Simulation summary

α-quartz SiO2 [P3221], C on O's site next to interstitial F, charge -1, atom: F with 1 C at 1.46 Å, part of the defect
functional: DFT (r2SCAN)
ground-state partial charge on fluorine from Bader analysis: -0.68 e

monoclinic HfO2 [P21/c], F on O's site next to F on O's site, charge 0, on the O site with 3 Hf at 2.04 to 2.14 Å, atom: F with 3 Hf at 2.20 to 2.29 Å, 1 F at 2.27 Å and 5 O at 2.55 to 2.77 Å, part of the defect
functional: DFT (r2SCAN)
ground-state partial charge on fluorine from Bader analysis: -0.82 e